According to HSE06 on r²SCAN geometries, an In atom (bonded to 5 O; 3.45 Å from the defect) at an O vacancy (charge 0; the missing O was bonded to 2 Ga and 1 Zn; nearest metals Ga at 1.4 Å, Ga at 1.5 Å, Zn at 2.8 Å, In at 2.9 Å and In at 3.4 Å) in InGaZnO4 (amorphous) (remark: such values missed their lab check, which had only other elements; a learned potential made the glass; includes a lasting rearrangement of the glass) has a nuclear quadrupole interaction constant C_Q(¹¹⁵In) of -140 MHz.